Calculated properties

## CH3CH2CH2CH3(ads) → CH3CH2CH2CH2(ads) + H(ads) on the Ir(100) surface
rev-vdW-DF2 results
remark: not checked against measurements
reaction energy (each species adsorbed separately): -0.38 eV

## vitreous Al3O3N, reaction Al-O + NH3 → Al-NH2 + H-O of one molecule with one Al-O bond, at one 1.98 Å bond picked for a low transition state, with the attacked Al bonded to 4 O and 1 N, and the leaving O to 3 Al at angles of 89° and 138° to the bond
rev-vdW-DF2 on r2SCAN+rVV10 geometries results
remark: the same calculation in r2SCAN+rVV10 missed its lab check on reaction energies; a learned potential made the glass; other bonds change too; the search is unsure in glasses with a metal; the attacked bond doesn't fully break
reaction energy (from the free gas and the empty glass, negative if favourable): 0.77 eV

## H-terminated 4H-SiC(0001), reaction SiH4(g) + H* → SiH3* + H2(g) (exchange with a surface group; the molecule's Si atom gives one of its own H atoms to the leaving group, and takes the surface's) at a surface Si atom, 0.98 nm² cell
HSE06-D3(BJ)//r2SCAN+rVV10 results
remark: not checked against measurements; the path's product lies well above the lowest
reaction energy (from the separated reactants to the separated products): 1.66 eV
reaction energy (from the separated reactants to the adsorbed products, before desorption): 1.60 eV
desorption energy of the gaseous product: 0.06 eV

## dissociation of adsorbed Al(CH2CHCH2)(C2H5) into adsorbed Al(C2H5) and CH2CHCH2 on the Al-terminated Ni2Al3(10-11) surface
rev-vdW-DF2 results
remark: this method puts whole depositions too far uphill
reaction energy (each species adsorbed separately): -0.53 eV